Q: What does r2SCAN+rVV10 give for tetragonal (P42/nmc) Hf0.25Zr0.75O2 with Ga on 12.5% of the cation sites and compensating vacancies on 3.12% of the O sites (stress-free, one quasi-random Zr21Hf7Ga4O62 cell) (remark: the tetragonal cell is distorted, and is tetragonal only on average)?
A: The average dynamical charge of Ga, Born (transverse) is 3.29 e, the average dynamical charge of Zr, Born (transverse) is 5.31 e, the average dynamical charge of Hf, Born (transverse) is 5.20 e and the average dynamical charge of O, Born (transverse) is -2.60 e.